(2×2) phase of fcc-site O on Ir(111) at 1/4 ML coverage, I atom (bonded to 3 Ir of the surface; accepting an H bond from O) of reacted HI (split into I (on Ir) and H (on O)), coverage 0.98 × 10¹⁴ cm⁻²; r2SCAN+rVV10 (remark: other products may be lower); shortest bond length I-Ir (to the surface): 2.70 Å; longest bond length I-Ir (to the surface): 2.82 Å; hydrogen-bond length from H to its acceptor (accepted from O): 2.91 Å; height above the adsorbate-free surface's top heavy atom: 1.0 Å